Simulation summary

(010) InAl4P2As3 surface (Cm, no. 8), 6.0 Å film / DFT (PBEsol) / conduction band minimum below the vacuum level: 5.1 eV
ScTe (P63/mmc), Zr substituting for Sc, 1 in 16 / DFT (r2SCAN) / substitution energy: 1.1 eV